{"formula": "zero-bias MIM junction of FE Hf₀.₅Zr₀.₅O₂(001) (Pca2_1) with W(110) on both sides", "case": "8 cation planes thick, ordered alloy, bcc W strained to fit the film, abrupt single-domain model, polarization counted from cubic fluorite, with Mo in place of the metal of the electrode's first plane at its top interface, polarized toward the top interface", "xc": "PBEsol on r²SCAN+rVV10 geometries", "remark": "not checked against measurements", "out-of-plane E-field in the film (negative if depolarizing) [MV/cm]": 0.6}
{"formula": "a shorted capacitor of polar (Pca21) ZrO2 (001) between Ti-ended TiN(111) electrodes", "case": "8 cation planes thick, rock-salt TiN strained to fit the film, abrupt single-domain model, polarization counted from cubic fluorite, with 1/2 N added for each outermost cation at its top interface, polarized away from the top interface", "xc": "r²SCAN+rVV10", "remark": "not checked against measurements; a band edge is near the Fermi level in r2SCAN+rVV10, so carriers may spill into the film", "out-of-plane E-field in the film (negative if depolarizing) [MV/cm]": -3.8}